First-principles data

We ran HSE12s on Hf2Ti4NiSb (space group Pm, No. 6) and found that its density of states within about 0.2 eV of the Fermi level is 0.715 states/eV per atom.
When TaPd (space group P4/nmm, No. 129) (+1% uniaxial strain along [100]) is calculated with EAM (force field), the energy relative to the unstrained cell is 0.292 meV/atom and the uniaxial stress, positive in tension is 0.572 GPa.
When Pb2CdO2I2 (space group C2/m, No. 12) is calculated with vdW-DF-cx, the hole mass (harmonic mean over directions) is 1.002 m_e, the shear modulus (Hill average) is 18.62 GPa, the Young's modulus (Hill average) is 48.29 GPa and the Poisson's ratio (Hill average) is 0.297.
When Rh2AgGe (space group P4/mmm, No. 123) (P4/mmm order with 67% unlike pairs) is calculated with SCAN, the computed band gap is 0.00 eV.
We ran BEEF-vdW on ordered Ta2.5Nb1.5N3 (space group C2/m, No. 12) and found that its formation energy is -0.88 eV/atom.
We ran SevenNet-0 (machine-learned potential) on Sr4Al5Cd (space group Amm2, No. 38) (remark: doubtful: it relaxed to a cell whose proportions differ from the given one's by over 8%) and found that its lowest optical phonon at the zone centre (negative if imaginary) is 40.90 cm⁻¹.
We ran r²SCAN on Sc2AsTe (space group R-3m, No. 166) (+1% uniaxial strain along [11-20]) and found that its density of states within about 0.2 eV of the Fermi level is 0.473 states/eV per atom, its mean Fermi velocity is 4.601 10⁵ m/s, its energy relative to the unstrained cell is 0.860 meV/atom and its uniaxial stress, positive in tension is 1.144 GPa.
We ran r²SCAN on Lu6Al2O (space group Fm-3m) and found that its density of states within about 0.2 eV of the Fermi level is 0.799 states/eV per atom.